We ran r2SCAN on F_O–Na_Mg in rock-salt MgO (in the q = 0 charge state) and found that its mean Bader charge on 4 Mg atoms at 2.4 Å from the defect centre is 1.67 e, its mean Bader charge on 4 O atoms at 2.5 Å from the defect centre is -1.65 e, its Q_Mg (Bader, single atom at r = 3.2 Å from the defect centre) is 1.67 e, its Q_O (Bader, single atom at r = 3.3 Å from the defect centre) is -1.65 e and its mean Bader charge on 4 O atoms at 3.7 Å from the defect centre is -1.67 e.